First-principles data

- dissociation of adsorbed CCCC into 2 adsorbed C2 on Ir(111): r2SCAN+rVV10//rev-vdW-DF2 (remark: not checked against measurements) energy of reaction with all species adsorbed separately -0.11 eV
- CCHNC(a) → CHC(a) + CN(a), CoSi(100), Co/Si termination: rev-vdW-DF2 (remark: not checked against measurements) energy of reaction with all species adsorbed separately 0.42 eV
- surface reaction CH3CH(ads) + O(ads) → CH3C(ads) + OH(ads) on Ru(10-11): RPBE//rev-vdW-DF2 (remark: not checked against measurements) energy of reaction with all species adsorbed separately -0.20 eV
- Si-transfer step from adsorbed SiN(CH3)2 to the W(110) surface, SiN(CH3)2* → N(CH3)2* + Si*: optB88-vdW//rev-vdW-DF2 (remark: not checked against measurements) energy of reaction with all species adsorbed separately -0.31 eV
- clean platinum (111) surface, reaction MoCl5 → MoCl4* + Cl* at a full inhibitor layer of 3-hexyne (bound by hexyne → C6H9* + ½ H2; 3.0 per nm²), less one molecule per cell,, cell footprint 1.67 nm²: r2SCAN+rVV10 (remark: not checked against measurements) ΔE_rxn (separated reactants → adsorbed products) -1.84 eV
- decomposition of adsorbed CCCHCHCC to adsorbed CCHCHCC and adsorbed atomic carbon on the Mo(321) surface: r2SCAN+rVV10//rev-vdW-DF2 (remark: not checked against measurements) energy of reaction with all species adsorbed separately -0.28 eV
- amorphous Si3N4 surface with 4.3 NH2 nm⁻² and 4.3 NH nm⁻², reaction N-H* + HfCp(NMe2)3 → N-Hf(C5H5)(NMe2)2* + HNMe2 (HfCp(NMe2)3 = (cyclopentadienyl)tris(dimethylamido)hafnium) at a full inhibitor layer of butylamine (bound by BuNH2 → C4H11N*; 1.7 per nm²), cell footprint 1.16 nm²: r2SCAN+rVV10 (remark: not checked against measurements; a spectator ligand has slipped on or left its metal; its edge-sharing tetrahedra may be unusually reactive; one patch of a glass that a learned potential made; the slab has a lower form) ΔE_rxn (separated reactants → adsorbed products) -0.54 eV
- pristine (100) surface of TiN, reaction [CH3O]* + Ru(EtCp)(dmpd) → dmpd* + [CH3O]Ru(EtCp) (Ru(EtCp)(dmpd) = (2,4-dimethylpentadienyl)(ethylcyclopentadienyl)ruthenium) at a full inhibitor layer of trimethoxy(propyl)silane (bound by Si(nPr)(OMe)3 → SiC5H13O2* + CH3O*; 1.7 per nm²), less one molecule per cell,, cell footprint 1.78 nm²: r2SCAN+rVV10 (remark: not checked against measurements) overall energy change of reaction from isolated reactants to isolated products 1.95 eV
- elementary step Mo(NH2)F3* → Mo(NH2)F2* + F* on β-Mo2N(001) (Mo/N termination): RPBE//rev-vdW-DF2 (remark: this method puts whole depositions too far uphill) energy of reaction with all species adsorbed separately 0.22 eV
- Si(100)-(2×1), with one H on each dimer atom, reaction Si3H8 → SiH(SiH3)2* + H* (opening one of the surface's Si-Si bonds), 1.18 nm² cell: HSE06-D3(BJ)//r2SCAN+rVV10 (remark: not checked against measurements) ΔE_rxn (separated reactants → adsorbed products) -0.68 eV
- CH3CNCH2* -> CH3CNCH* + H* on δ-Ni2Si(100) with Ni termination, in the b < a < c setting: r2SCAN+rVV10//rev-vdW-DF2 (remark: not checked against measurements) energy of reaction with all species adsorbed separately 0.50 eV
- the reaction Ru(C2H5)F4* → Ru(C2H4)F4* + H* on Al-terminated RuAl(100): rev-vdW-DF2 (remark: this method puts whole depositions too far uphill) energy of reaction with all species adsorbed separately 0.00 eV